Simulation summary

## 1L-In2Se3-tet/1L-SnS
r2SCAN+rVV10 results
binding energy between the layers: 15.1 meV/Å^2
interlayer distance: 3.40 Å
interfacial dipole step ΔV: -0.00476 eV

## hexagonal WC(10-10) with an α-Tl(10-10) overlayer
r2SCAN+rVV10 results
W_sep: 1.63 J/m²
shortest interfacial contact distance: 2.37 Å
contact potential difference Φ(Tl) − Φ(WC): -1.83 eV

## cubic InSb(111)A with a trigonal CaMg2Sb2(0001) overlayer
r2SCAN+rVV10 results
W_sep: 0.879 J/m²
shortest interfacial contact distance: 2.86 Å
interface dipole barrier: -0.340 eV

## B2 SmRh(110) with a cubic V3Sb(110) overlayer
r2SCAN+rVV10 results
W_sep: 3.75 J/m²
shortest interfacial contact distance: 2.44 Å
contact potential difference Φ(V3Sb) − Φ(SmRh): 0.460 eV

## Fe3In gate on a-Al2O3
r²SCAN results
remark: a learned potential made the glass
vacuum WF of the gate electrode with the dielectric removed: 4.29 eV
unrelaxed W_sep: 0.606 J/m²

## orthorhombic Bi2O2S(110) with a hexagonal La(0001) overlayer
r2SCAN+rVV10 results
shortest interfacial contact distance: 2.34 Å
interface dipole barrier: 0.517 eV

## film of rutile-type CoF2(100) on hexagonal MoTe2(0001)
r2SCAN+rVV10 with HSE06 band edges results
valence band discontinuity ΔEv (positive if higher in CoF2): -2.65 eV
conduction band discontinuity ΔEc (positive if higher in CoF2): 1.11 eV

## film of rhombohedral Al2O3(0001) on hexagonal MoS2(0001)
r2SCAN+rVV10 with HSE06 band edges results
valence band discontinuity ΔEv (positive if higher in Al2O3): -1.67 eV
conduction band discontinuity ΔEc (positive if higher in Al2O3): 5.08 eV

## tetragonal YSi2(001) with a tetragonal WB(112) overlayer, lattice match 2
r2SCAN+rVV10 results
W_sep: 2.64 J/m²
shortest interfacial contact distance: 2.02 Å
contact potential difference Φ(WB) − Φ(YSi2): 0.309 eV

## film of cubic InSb(100) on orthorhombic LaAsTe(101)
r2SCAN+rVV10 with HSE06 band edges results
valence band discontinuity ΔEv (positive if higher in InSb): 0.532 eV
conduction band discontinuity ΔEc (positive if higher in InSb): 0.166 eV

## β-TeO3(01-12) with an α-ZnAl2S4(100) overlayer
r2SCAN+rVV10 results
W_sep: 2.07 J/m²
shortest interfacial contact distance: 1.76 Å
interface dipole barrier: -0.904 eV

## cubic CeO2(110) with a cubic ScS(100) overlayer
r2SCAN+rVV10 results
shortest interfacial contact distance: 1.95 Å
interface dipole barrier: -0.490 eV

## C2/m BiSe2(100) on I41/a BaWO4(001)
r2SCAN+rVV10 with HSE06 band edges results
valence band discontinuity ΔEv (positive if higher in BiSe2): 3.26 eV
conduction band discontinuity ΔEc (positive if higher in BiSe2): -2.01 eV

## I41/a BaAu2O4(100) on P63mc GaN(10-10)
r2SCAN+rVV10 results
W_sep: 1.99 J/m²
shortest interfacial contact distance: 1.48 Å
interface dipole barrier: 0.199 eV

## hexagonal Tl3Rh2Pr3 (P-62m)
r²SCAN results
atomic volume: 25.4 Å^3/atom

## cubic TaN(100) with an orthorhombic PtGe2(101) overlayer
r2SCAN+rVV10 results
W_sep: 2.32 J/m²
shortest interfacial contact distance: 2.47 Å
contact potential difference Φ(PtGe2) − Φ(TaN): 1.37 eV

## film of scheelite-type CaWO4(001) on rhombohedral BaGeF6(10-10)
r2SCAN+rVV10 with HSE06 band edges results
valence band discontinuity ΔEv (positive if higher in CaWO4): 2.48 eV
conduction band discontinuity ΔEc (positive if higher in CaWO4): -0.498 eV

## cubic GaAs(110) with a tetragonal TiAl(110) overlayer, lattice match 2
r2SCAN+rVV10 results
remark: this method failed a lab check: work of separation
W_sep: 1.78 J/m²

## Ni(111) on Nb2O5(111) (B-type pentoxide structure)
r2SCAN+rVV10 results
remark: this method failed a lab check: a work of adhesion's change between two substrates
W_sep: 1.29 J/m²
min(W_sep, 2γ_metal): 1.29 J/m²
equilibrium contact angle: 119 °

## orthorhombic perovskite YScO3(001) with a cubic HfN(100) overlayer
r2SCAN+rVV10 results
remark: this method failed a lab check: work of separation
W_sep: 2.32 J/m²

## Im-3m Fe(100) on F-43m CdS(100), fit 2
r2SCAN+rVV10 results
shortest interfacial contact distance: 2.33 Å
interface dipole barrier: -2.26 eV

## 1L-MgCl2/1L-HfNCl
HSE06 with r2SCAN's spin-orbit shift results
calculated energy gap of HfNCl: 3.37 eV
calculated energy gap of MgCl2: 7.44 eV

## Fm-3m LaN(100) on Fd-3m La2Hf2O7(110)
r2SCAN+rVV10 with HSE06 band edges results
valence band discontinuity ΔEv (positive if higher in LaN): 2.87 eV
conduction band discontinuity ΔEc (positive if higher in LaN): -2.39 eV

## GaAs/Al0.375Ga0.625As0.75P0.25 on GaAs(001)
HSE06 with spin–orbit coupling results
conduction band discontinuity ΔEc (positive if higher in Al0.375Ga0.625As0.75P0.25): 0.281 eV
valence band discontinuity ΔEv (positive if higher in GaAs): 0.293 eV
calculated energy gap of GaAs: 1.30 eV
calculated energy gap of Al0.375Ga0.625As0.75P0.25: 1.88 eV

## tetragonal SrCu2O2(100) with a rhombohedral MgB9N(0001) overlayer
r2SCAN+rVV10 results
W_sep: 1.38 J/m²
shortest interfacial contact distance: 2.04 Å
interface dipole barrier: 0.693 eV

## hexagonal WC(10-10) with a cubic Sc3InN(100) overlayer
r2SCAN+rVV10 results
W_sep: 3.63 J/m²
shortest interfacial contact distance: 2.21 Å
contact potential difference Φ(Sc3InN) − Φ(WC): -2.04 eV

## Pnma PtSi(101) on R3m InSe(0001)
r2SCAN+rVV10 results
remark: this method failed a lab check: work of separation
W_sep: 0.428 J/m²

## hexagonal TlAgCa (P-6m2), (10-11) facet
r²SCAN results
remark: perhaps lowered by a distortion
surface energy σ: 0.65 J/m²

## rhombohedral RbLaO2(10-14) with a tetragonal LaOF(100) overlayer
r2SCAN+rVV10 results
W_sep: 1.05 J/m²
shortest interfacial contact distance: 2.45 Å
interface dipole barrier: 0.736 eV

## tetragonal CuGaS2(110) with a tetragonal CuAlSe2(110) overlayer
r2SCAN+rVV10 results
W_sep: 1.31 J/m²
shortest interfacial contact distance: 2.23 Å
interface dipole barrier: -0.0248 eV

## antifluorite Na2O(111) with a cubic ScPt(110) overlayer
r2SCAN+rVV10 results
shortest interfacial contact distance: 1.90 Å
interface dipole barrier: 2.75 eV

## V3Al gate on a-SiO2
r2SCAN with HSE06 band edges results
remark: a learned potential made the glass; doubtful
p-type Schottky barrier: 5.28 eV